Calculated properties

Task: estimate the rev-vdW-DF2 result for the reaction SiH2Cl2* → SiHCl2* + H* on Si-terminated Mo3Si(110) precovered with 17.0 O per nm² (1.35 nm² cell) (remark: this method missed its lab check on clean surfaces' barriers; the surface itself rearranges; the layer rearranges into a lower form than its reference; it may split as it lands; the layer has a lower arrangement that the search missed; the barrier may be too high, as the path starts above the reactants' lowest state; counts from the reactant's rearranged layer; the top may be too high, as its layer is in a higher form than the reactant's; the search may have missed a lower arrangement of the layer; may include a further rebuilding of the surface).
Answer: transition-state energy relative to the adsorbed reactant 6.24 eV

Task: estimate the RPBE//rev-vdW-DF2 result for the reaction HI* → H* + I* on Ru(0001) precovered with 1.9 chd per nm² (1.59 nm² cell, chd: 1,3-cyclohexadiene) (remark: the saddle is mainly another motion than the bond's breaking; the reactant is unbound in this method, so this means little).
Answer: transition-state energy relative to the adsorbed reactant 0.00 eV

Q: What does optB88-vdW//rev-vdW-DF2 give for the reaction Ir(CH2CHCH2)(CO)3* → Ir(CH2CCH2)(CO)3* + H* on Ir(111) precovered with 7.4 O per nm² (1.61 nm² cell) (remark: the same calculation in rev-vdW-DF2 missed its lab check on clean surfaces' barriers; a ligand is bound by another atom than usual; an adsorbed state may be short-lived; the barrier may be far too high, as the path may not begin at the reactant's lowest pose)?
A: The transition-state energy relative to the adsorbed reactant is 0.92 eV.

Q: What does rev-vdW-DF2 give for the reaction CoCp(CO)2* → Co(cyclo[CCHCHCHCH])(CO)2* + H* on Co/Si-terminated CoSi(100) precovered with 6.4 Cl per nm² (1.56 nm² of surface per periodic cell) (remark: this method missed its lab check on clean surfaces' barriers; the surface itself rearranges; the layer rearranges into a higher form than its reference, and a lower one may exist)?
A: The transition-state energy relative to the adsorbed reactant is 0.78 eV.

Q: What does optB88-vdW//rev-vdW-DF2 give for the reaction Mo(cyclo[CCHCHCHCHCH])(C6H6)* → Mo(C6H6)* + cyclo[CCHCHCHCHCH]* on Mo/Si-terminated tetragonal MoSi2(110) (remark: the same calculation in rev-vdW-DF2 missed its lab check)?
A: The transition-state energy relative to the adsorbed reactant is 0.73 eV.

Task: estimate the r2SCAN+rVV10//rev-vdW-DF2 result for the reaction CH3C(CH3)N* → CH3C(CH2)N* + H* on Al-terminated NiAl(100) (remark: the same calculation in rev-vdW-DF2 missed its lab check).
Answer: transition-state energy relative to the adsorbed reactant 1.00 eV

Q: What does r2SCAN+rVV10//rev-vdW-DF2 give for the reaction AlH(iPr-amd)* → AlH* + iPr-amd* on Al/Cu-terminated θ-CuAl2(101) (iPr-amd: N,N'-diisopropylacetamidinate) (remark: the same calculation in rev-vdW-DF2 missed its lab check)?
A: The transition-state energy relative to the adsorbed reactant is 0.85 eV.

Task: estimate the optB88-vdW//rev-vdW-DF2 result for the reaction Rh(MeCp)(chd)* → Rh(chd)* + (MeCp)* on Rh(211) precovered with 7.3 CO per nm² (1.78 nm² cell, chd: 1,3-cyclohexadiene) (remark: the same calculation in rev-vdW-DF2 missed its lab check on clean surfaces' barriers).
Answer: transition-state energy relative to the adsorbed reactant 0.95 eV and transition-state energy relative to the gas-phase reactant -1.62 eV

Q: What does RPBE//rev-vdW-DF2 give for the reaction Ni(CH2CHCH2)2* → Ni(CH2CHCH2)(CH2CHCH)* + H* on Ni/Si-terminated NiSi(111) precovered with 7.8 Ni per nm² (1.16 nm² cell) (remark: an adsorbed state may be short-lived; the barrier may be far too high, as the path may not begin at the reactant's lowest pose; a lower path, on which other bonds change too, may exist)?
A: The transition-state energy relative to the adsorbed reactant is 1.31 eV.

Q: What does rev-vdW-DF2 give for bond scission in CH3CH2CH2CH3* yielding CH3CH2CH2CH2* + H* on Si-terminated HfSi(210) (axes chosen so that b < c < a) (remark: this method missed its lab check)?
A: The transition-state energy relative to the adsorbed reactant is 1.01 eV and the transition-state energy relative to the gas-phase reactant is 0.46 eV.

Q: What does rev-vdW-DF2 give for the elementary step SiClOC(CH3)(CHC(CH3)(O))* → SiOC(CH3)(CHC(CH3)(O))* + Cl* over the Co/Si-terminated CoSi2(110) slab (remark: this method missed its lab check)?
A: The transition-state energy relative to the adsorbed reactant is 0.75 eV.

Task: estimate the RPBE//rev-vdW-DF2 result for the reaction AlH(CH3)2Cl* → AlH(CH3)Cl* + CH3* on Al/Cu-terminated η2-CuAl(001) (axes b < c < a).
Answer: transition-state energy relative to the adsorbed reactant 0.43 eV

Q: What does optB88-vdW//rev-vdW-DF2 give for the reaction Ta((CH3)3CN)* → Ta* + (CH3)3CN* on Al-terminated Al3Ta(110) precovered with 17.2 Al per nm² (1.4 nm² of surface per periodic cell) (remark: the same calculation in rev-vdW-DF2 missed its lab check on clean surfaces' barriers; the surface itself rearranges; the layer rearranges into a higher form than its reference, and a lower one may exist; an adsorbed state may be short-lived; the barrier may be far too high, as the path may not begin at the reactant's lowest pose; a lower path, on which other bonds change too, may exist; only an estimate, as no saddle converged)?
A: The transition-state energy relative to the adsorbed reactant is 2.63 eV.

Task: estimate the rev-vdW-DF2 result for the reaction SiF4* → SiF3* + F* on Si-terminated tetragonal WSi2(112) precovered with 14.5 Si per nm² (1.24 nm² cell) (remark: this method missed its lab check on clean surfaces' barriers; an adsorbed state may be short-lived; the barrier may be far too high, as the path may not begin at the reactant's lowest pose; the search may have missed a lower arrangement of the layer; DFT didn't follow the whole path).
Answer: transition-state energy relative to the adsorbed reactant 0.72 eV

Q: What does rev-vdW-DF2 give for Si2H6* → SiH3SiH2* + H* on the Si-terminated TaSi2(10-12) surface with 7.9 CH3/nm² preadsorbed (1.53 nm² of surface per periodic cell) (remark: this method missed its lab check on clean surfaces' barriers; the surface itself rearranges; an adsorbed state may be short-lived; it may split as it lands; the layer has a lower arrangement that the search missed; the layer rearranges into a higher form than its reference, and a lower one may exist; the barrier may be too low, as DFT didn't follow the whole path)?
A: The transition-state energy relative to the adsorbed reactant is 0.12 eV.

Q: What does optB88-vdW//rev-vdW-DF2 give for the reaction Ni(C2H4)Cl* → NiCl* + C2H4* on Ni(111) (remark: the same calculation in rev-vdW-DF2 missed its lab check)?
A: The transition-state energy relative to the adsorbed reactant is 0.51 eV.

Q: What does RPBE//rev-vdW-DF2 give for the reaction Ti(CH3)2Cp2* → Ti(CH2)(CH3)Cp2* + H* on Si-terminated C54-TiSi2(111) precovered with 5.5 I per nm² (1.82 nm² of surface per periodic cell) (remark: the surface itself rearranges; the layer rearranges into a higher form than its reference, and a lower one may exist; the reactant is unbound in this method, so this means little)?
A: The transition-state energy relative to the adsorbed reactant is 2.34 eV.

Task: estimate the r2SCAN+rVV10//rev-vdW-DF2 result for the reaction Mo(CH2CHCH2)Cp(CO)2* → Mo(CH2CHCH2)Cp(CO)* + CO* on Mo(321) precovered with 6.6 CO per nm² (1.67 nm² cell) (remark: the same calculation in rev-vdW-DF2 missed its lab check on clean surfaces' barriers; an adsorbate's ring lies on the surface, and has nearly left its metal; the saddle has no imaginary mode on a rigid slab; the saddle is mainly another motion than the bond's breaking).
Answer: transition-state energy relative to the adsorbed reactant 0.11 eV

Q: What does rev-vdW-DF2 give for the reaction CuO(iPr-amd)* → CuO* + iPr-amd* on Cu(111) (iPr-amd: N,N'-diisopropylacetamidinate) (remark: this method missed its lab check; the saddle has no imaginary mode on a rigid slab)?
A: The transition-state energy relative to the adsorbed reactant is 0.88 eV.

Q: What does RPBE//rev-vdW-DF2 give for the reaction AlH(Cp)* → Al(Cp)* + H* on Al/Ru-terminated RuAl(110) (remark: an adsorbate's ring lies on the surface, and has nearly left its metal; the top lies below the separated reactants or products)?
A: The transition-state energy relative to the adsorbed reactant is 0.04 eV.

Task: estimate the RPBE//rev-vdW-DF2 result for the formation of cyclo[CCHCHCHCHCH]* and H* from C6H6* on the (111) surface of Pt.
Answer: transition-state energy relative to the adsorbed reactant 1.67 eV and transition-state energy relative to the gas-phase reactant 1.44 eV

Task: estimate the r2SCAN+rVV10//rev-vdW-DF2 result for the reaction Ni(CH2CHCH2)(Cp)* → Ni(CH2CHCH)(Cp)* + H* on Ni-terminated δ-Ni2Si(100) (axes b < a < c) (remark: the same calculation in rev-vdW-DF2 missed its lab check; an adsorbate's ring lies on the surface, and has nearly left its metal).
Answer: transition-state energy relative to the adsorbed reactant 0.44 eV

Task: estimate the optB88-vdW//rev-vdW-DF2 result for the reaction CH3C(CH3)NH* → CH3C(CH2)NH* + H* on Hf/N-terminated HfN(100) (remark: the same calculation in rev-vdW-DF2 missed its lab check; the barrier may be far too high, as the path may not begin at the reactant's lowest pose).
Answer: transition-state energy relative to the adsorbed reactant 1.03 eV and transition-state energy relative to the gas-phase reactant -0.96 eV

Q: What does RPBE//rev-vdW-DF2 give for AlClI* → AlI* + Cl* on the Al-terminated Ni2Al3(10-11) surface?
A: The transition-state energy relative to the adsorbed reactant is 0.28 eV.